Calculated properties

ordered InSe$_{0.5}$S$_{0.5}$ (#160) / SevenNet-l3i5+D3(BJ) (machine-learned potential) / bulk modulus 32 GPa
NaLaAsI (P4/mmm) / DFT-PBE / volume 31.6 Å³ per atom
Ca$_2$In$_2$O$_5$ (#139) / DFT-r2SCAN / volume 15.1 Å³ per atom
WVSe$_3$Te, two-dimensional structure, constrained to the WMoSe$_3$Te lattice / DFT-PBE / magnetic moment 0.14 μB per atom